Simulation summary

Formula, Case, Method, Minimum Ni-Si distance [Å], Closest Ni-Ni approach [Å], q_Bader(Ni solute) [e], Extra boundary-normal displacement of the grains compared with the clean boundary (positive = expansion) [Å]
MnP-type NiSi (110) twin boundary with Ni in place of Si, 2.94 solute atoms per nm², r²SCAN, 2.27, 2.42, -0.19, -0.11